At the r2SCAN level, La2Rh5As2 (P4/mmm) shows a density of states at the Fermi level of 0.30 per eV per atom.
According to r2SCAN, Ni3Co4 (P6_3/m) has a density of states at the Fermi level of 0.73 per eV per atom.
At the r2SCAN level, ZnCoY4 (C2/c) shows a density of states at the Fermi level of 0.72 per eV per atom.
At the r2SCAN level, La3ScZn4 (P4/mmm) shows a density of states at the Fermi level of 1.01 per eV per atom.
At the r2SCAN level, FeMgY (C2/m) shows a density of states at the Fermi level of 0.70 per eV per atom.
At the r²SCAN+rVV10 level, ScCs2Te3 (Cmcm) shows a density of states at the Fermi level of 0.092 per eV per atom.
At the r2SCAN level, RhNi3Ca2As4 (P-4m2) shows a density of states at the Fermi level of 0.55 per eV per atom.
At the r2SCAN level, Au2Pd6Ni (C2/m) shows a density of states at the Fermi level of 0.70 per eV per atom.